Computed values

formula  space group  theory  minimum optical phonon frequency ω_min at the Γ point (imaginary modes negative) [cm-1]
CdHg3S2Te2  R3m  DFT (r2SCAN)  16.94